gray As in R-3m; rVV10 (remark: without LO-TO splitting); top optical phonon 244 cm⁻¹ [experiment: highest zone-centre phonon 257 cm⁻¹ (A1g mode, crystalline arsenic, Raman)]
TaNbS4 in P-6m2; rev-vdW-DF2 (remark: without LO-TO splitting); top optical phonon 397 cm⁻¹
cubic SnCd6SiNF in F-43m, No. 216; DFT (PBEsol) (remark: without LO-TO splitting); top optical phonon 346 cm⁻¹
tetragonal Co2Ir3 in I4/mmm, No. 139; PET-OMat-S (machine-learned potential) (remark: without LO-TO splitting); top optical phonon 245 cm⁻¹
rhombohedral Sn4AuPt2 in R-3m, No. 166; PET-OMat-S (machine-learned potential) (remark: without LO-TO splitting); top optical phonon 157 cm⁻¹
Nb7Rh6 in R-3m; SevenNet-0 (machine-learned potential) (remark: without LO-TO splitting); top optical phonon 283 cm⁻¹
orthorhombic Zr3GeP in Cmcm, No. 63; HSE06 hybrid DFT (remark: without LO-TO splitting); top optical phonon 480 cm⁻¹
tetragonal Al4Ni2CoMn in P4/mmm, No. 123; DFT (PBEsol) (remark: without LO-TO splitting); top optical phonon 398 cm⁻¹